Calculated properties

| Compound | System | Theory | Remark | Result |
|---|---|---|---|---|
| polar Pca2₁ phase of Hf0.5Zr0.5O2 with 3.12 cat.% Zn and 3.12 cat.% W | zero external stress, one special quasi-random Hf15Zr15ZnWO64 cell, domain-wall-free switching with interchange of the spacer and polar layers | HSE06 on r²SCAN+rVV10 geometries | not checked against measurements; may be too low, as this method's own top may lie elsewhere; another path to the same state is lower | switching barrier 30.2 meV per formula unit |
| gas-phase dissociative ionization e⁻ + GaCl(NEt2) → GaCl + NEt2⁺ (rearranged) + 2 e⁻ | - | CCSD(T)//ωB97X-D3(BJ) | not checked against measurements | thermochemical threshold energy at 0 K 6.02 eV |
| monoclinic zirconia | (F_{O} + C_{O}) complex, charge 0, spin 1/2, on the O site with 4 Zr at a mean 2.21 Å and the O site with 3 Zr at a mean 2.09 Å, about C1 symmetry, nucleus: O with 4 Zr at 2.15 to 2.30 Å, 2.59 Å from the atom with the most spin | PBEsol on HSE06 geometries | this charge is never the stable one | isotropic ¹⁷O hyperfine coupling a -17.7 MHz; axial ¹⁷O hyperfine coupling b (A∥ = a + 2b) -10.8 MHz; quadrupole coupling eQVzz/h of ¹⁷O -1.28 MHz; net spin on the atom (in its Voronoi cell) 0.073 electrons |
| amorphous InGaZnO4 (a-InGaZnO4) | O atom (bonded to 1 In and 2 Ga; 2.31 Å from the defect) at an O vacancy with one H 2.4 Å away (charge -1; as H on metal; the missing O was bonded to 3 In and 1 Ga; the metals nearest to the vacant site are Ga at 1.4 Å, In at 1.9 Å, In at 2.1 Å, In at 2.5 Å and Ga at 3.4 Å) | DFT-r2SCAN | such values missed their lab check; a learned potential made the glass; it may ionize in a larger cell; metals trap two of the electrons, and in HSE06 such forms are almost never as stable as charge +1 | quadrupole coupling C_Q of ¹⁷O 6.17 MHz; field-gradient asymmetry η 0.24 |
| an N vacancy near the interface of Si3N4 on Si(111) | 4.5 Å into the amorphous Si3N4 from interface 1, at a site bonded to 3 Si | DFT-HSE06 | one site in one model; a metastable level; this method missed its lab check | mass-weighted displacement ΔQ between the charge states (+1/0) 2.6 amu^½ Å |
| a single Sb adatom on monolayer 1T-SnS2 | - | transition-state theory on HSE06//r²SCAN+rVV10 with r²SCAN+rVV10's prefactor | the same calculation in r2SCAN+rVV10 missed its lab check on barriers; the program warned about an electronic state | rate per path of hopping in the easiest direction (25 °C) 4.3e+10 s⁻¹; rate per path of hopping in the easiest direction (100 °C) 1.3e+11 s⁻¹; rate per path of hopping in the easiest direction (250 °C) 4.3e+11 s⁻¹ |
| amorphous InGaZnO_x (In/Ga/Zn molar ratio 2/3/1) | O atom (bonded to 1 In and 2 Ga; 2.70 Å from the defect) at an O vacancy holding two H (charge +2; as one H on metal and a hydroxyl; the missing O was bonded to 1 In and 2 Ga; nearest metals Ga at 1.9 Å, In at 1.9 Å, Ga at 3.1 Å, Ga at 3.2 Å and Ga at 3.6 Å) | DFT-r2SCAN | such values missed their lab check; a learned potential made the glass; includes a lasting rearrangement of the glass | quadrupole coupling C_Q of ¹⁷O 5.72 MHz; field-gradient asymmetry η 0.34 |
| amorphous Ga2O3 (a-Ga2O3) | Ga atom (bonded to 4 O; to 5 O without the defect; 3.41 Å from the defect) at interstitial H (charge -1; as H on metal; nearest metals Ga at 1.6 Å, Ga at 1.9 Å, Ga at 2.9 Å, Ga at 3.0 Å and Ga at 3.4 Å) | LAK on r²SCAN geometries | such values missed their lab check; a learned potential made the glass; usually not the lowest form at this charge; includes a lasting rearrangement of the glass | quadrupole coupling C_Q of ⁷¹Ga 17.0 MHz |